Calculated properties

At the PET-MAD-S 1.6 (machine-learned potential) level, LaInOSe2 in P4/nmm shows a volume of 23 Å³/atom.

At the SevenNet-0 (machine-learned potential) level, La3Fe2Sb3O14 in R-3m shows a volume of 14 Å³/atom.

At the GGA-PBEsol level, BaMgPt2Ga2 in C2/m shows a volume of 21 Å³/atom.

According to HSE, Mg4Rh8AlSi3 in Pm-3m has a volume of 13 Å³/atom.